Calculated properties

We ran transition-state theory on rev-vdW-DF2//r2SCAN+rVV10 on the reaction SiH3Cl → SiH3* + Cl* on amorphous HfO2 with 6.7×10¹⁴ OH/cm² (A = 1.19 nm², P = 10 Pa) (remark: this method missed its lab check on sticking probabilities; a lower path may exist; an adduct forms first, over the path's highest saddle; one patch of a glass that a learned potential made; other bonds change too) and found that its log10 of the back-reaction rate constant in s⁻¹ at 250 °C is 5.4.